According to scalar-relativistic LDA, the Cu + Nb system (two neutral atoms in free space) (b = 0 trajectory on the lowest electronic state found, as a function of relative translational energy) (remark: not checked against measurements) has a closest-approach distance at 1000 eV of 0.603 angstrom and a closest-approach distance at 3000 eV of 0.4251 angstrom. According to scalar-relativistic PBE0, an isolated pair of neutral Al and Ba atoms (lowest electronic state found, head-on collision, by centre-of-mass energy) (remark: not checked against measurements) has a closest-approach distance at 1 eV of 2.289 angstrom, a closest-approach distance at 3 eV of 2.068 angstrom, a closest-approach distance at 10 eV of 1.753 angstrom, a closest-approach distance at 30 eV of 1.449 angstrom, a closest-approach distance at 100 eV of 1.099 angstrom and a closest-approach distance at 300 eV of 0.801 angstrom. According to scalar-relativistic MP2, the Ar + Kr system (two neutral atoms in free space) (b = 0 trajectory on the lowest electronic state found, as a function of relative translational energy) (remark: the same calculation in r2SCAN missed its lab check on noble gases' repulsion below 80 eV) has a closest-approach distance at 1000 eV of 0.537 angstrom. According to scalar-relativistic MP2, the N + Te system (two neutral atoms in free space) (b = 0 trajectory on the lowest electronic state found, as a function of relative translational energy) (remark: not checked against measurements) has a closest-approach distance at 1000 eV of 0.4558 angstrom and a closest-approach distance at 3000 eV of 0.2908 angstrom. At the scalar-relativistic Hartree-Fock level, the H + Ge system (two neutral atoms in free space) (b = 0 trajectory on the lowest electronic state found, as a function of relative translational energy) (remark: not checked against measurements) shows a closest-approach distance at 1 eV of 1.136 angstrom, a closest-approach distance at 3 eV of 1.050 angstrom, a closest-approach distance at 10 eV of 0.885 angstrom, a closest-approach distance at 30 eV of 0.678 angstrom, a closest-approach distance at 100 eV of 0.4443 angstrom and a closest-approach distance at 300 eV of 0.2885 angstrom. According to scalar-relativistic PBE0, the Ga + Kr system (two neutral atoms in free space) (b = 0 trajectory on the lowest electronic state found, as a function of relative translational energy) (remark: not checked against measurements) has a closest-approach distance at 1000 eV of 0.603 angstrom and a closest-approach distance at 3000 eV of 0.4186 angstrom. At the scalar-relativistic Hartree-Fock level, the Ar + Sb system (two neutral atoms in free space) (b = 0 trajectory on the lowest electronic state found, as a function of relative translational energy) (remark: not checked against measurements) shows a closest-approach distance at 1 eV of 2.789 angstrom, a closest-approach distance at 3 eV of 2.341 angstrom, a closest-approach distance at 10 eV of 1.808 angstrom, a closest-approach distance at 30 eV of 1.477 angstrom, a closest-approach distance at 100 eV of 1.140 angstrom and a closest-approach distance at 300 eV of 0.847 angstrom. At the scalar-relativistic MP2 level, the Fe + Lu system (two neutral atoms in free space) (b = 0 trajectory on the lowest electronic state found, as a function of relative translational energy) (remark: not checked against measurements; far from CCSD(T), as second order isn't enough) shows a closest-approach distance at 30 eV of 1.224 angstrom. According to scalar-relativistic LDA, the Ne + Re system (two neutral atoms in free space) (b = 0 trajectory on the lowest electronic state found, as a function of relative translational energy) (remark: not checked against measurements; lacks spin-orbit coupling, which matters here) has a closest-approach distance at 1 eV of 2.075 angstrom, a closest-approach distance at 3 eV of 1.779 angstrom, a closest-approach distance at 10 eV of 1.464 angstrom, a closest-approach distance at 30 eV of 1.214 angstrom and a closest-approach distance at 100 eV of 0.943 angstrom. According to scalar-relativistic CCSD(T), the O + F system (two neutral atoms in free space) (b = 0 trajectory on the lowest electronic state found, as a function of relative translational energy) (remark: not checked against measurements) has a closest-approach distance at 1 eV of 1.063 angstrom, a closest-approach distance at 3 eV of 1.009 angstrom, a closest-approach distance at 10 eV of 0.902 angstrom, a closest-approach distance at 100 eV of 0.593 angstrom, a closest-approach distance at 300 eV of 0.4319 angstrom and a closest-approach distance at 1000 eV of 0.2654 angstrom. At the scalar-relativistic LDA level, the As + Cd system (two neutral atoms in free space) (b = 0 trajectory on the lowest electronic state found, as a function of relative translational energy) (remark: not checked against measurements) shows a closest-approach distance at 1 eV of 1.983 angstrom, a closest-approach distance at 3 eV of 1.841 angstrom, a closest-approach distance at 10 eV of 1.620 angstrom, a closest-approach distance at 30 eV of 1.382 angstrom, a closest-approach distance at 100 eV of 1.119 angstrom and a closest-approach distance at 300 eV of 0.890 angstrom. According to scalar-relativistic MP2, the Ni + W system (two neutral atoms in free space) (b = 0 trajectory on the lowest electronic state found, as a function of relative translational energy) (remark: not checked against measurements; lacks spin-orbit coupling, which matters here; less sure, as one determinant describes the pair poorly) has a closest-approach distance at 100 eV of 1.053 angstrom.